Within HISS, TaVIr2O8 (Immm) (+1% biaxial strain in the (001) plane) is found to have an electronic DOS in a window of about ±0.4 eV centered on the Fermi energy of 0.101 states/eV per atom, a maximum site-projected spin moment of 1.029 μ_B, an energy relative to the unstrained structure of 5.119 meV/atom and a mean in-plane normal stress in the tension-positive convention of 7.550 GPa.